monoclinic C24 Hf20 K1 Se4 Ta6 (Pm); r2SCAN; calculated VBM–CBM gap: 0.00 eV
Ba5Ag2As2S (C2/m); HSE06; calculated VBM–CBM gap: 1.12 eV